Within r2SCAN, SrTaO2N (#46) (remark: has imaginary modes; without LO-TO splitting) is found to have a top zone-centre optical mode of 983 cm⁻¹. MoO3 (#7) was studied in r2SCAN+rVV10 (remark: without LO-TO splitting), where its top zone-centre optical mode equals 1018 cm⁻¹. In experiments on MoO3 (α, orthorhombic, Pnma), the highest zone-centre phonon is 995 cm⁻¹ (powder, Raman-active modes only, Raman scattering). Within r2SCAN, KBS2O8 (P4/ncc) (remark: without LO-TO splitting) is found to have a top zone-centre optical mode of 1410 cm⁻¹. RbK2Br3 (#164) was studied in r2SCAN+rVV10 (remark: without LO-TO splitting), where its top zone-centre optical mode equals 153 cm⁻¹. Within r2SCAN, CaGa (#63) (remark: without LO-TO splitting) is found to have a top zone-centre optical mode of 214 cm⁻¹. Within r2SCAN, RbMgBO3 (#198) (remark: without LO-TO splitting) is found to have a top zone-centre optical mode of 1336 cm⁻¹. ZnInF3 (#221) was studied in r2SCAN (remark: without LO-TO splitting), where its top zone-centre optical mode equals 360 cm⁻¹. NaBe2(BO3)F2 (C2) was studied in r2SCAN (remark: has imaginary modes; without LO-TO splitting), where its top zone-centre optical mode equals 1424 cm⁻¹. Within r2SCAN+rVV10, OsOCl2 (#71) (remark: without LO-TO splitting) is found to have a top zone-centre optical mode of 815 cm⁻¹. Within r2SCAN+rVV10, ZnScInSe3 (#63) (remark: without LO-TO splitting) is found to have a top zone-centre optical mode of 265 cm⁻¹. CaGeSeO6 (#163) was studied in r2SCAN (remark: without LO-TO splitting), where its top zone-centre optical mode equals 766 cm⁻¹. Ba2MnTiS6 (#166) was studied in r2SCAN (remark: has imaginary modes; without LO-TO splitting), where its top zone-centre optical mode equals 378 cm⁻¹. AgBiS2 (#166) was studied in r2SCAN (remark: without LO-TO splitting), where its top zone-centre optical mode equals 253 cm⁻¹. Within r2SCAN, Na5PaS5 (#12) (remark: without LO-TO splitting) is found to have a top zone-centre optical mode of 338 cm⁻¹. Within r2SCAN, Sm2ThS5 (Pnma) (remark: without LO-TO splitting) is found to have a top zone-centre optical mode of 346 cm⁻¹. Within r2SCAN, CsSn (#218) (remark: without LO-TO splitting) is found to have a top zone-centre optical mode of 194 cm⁻¹.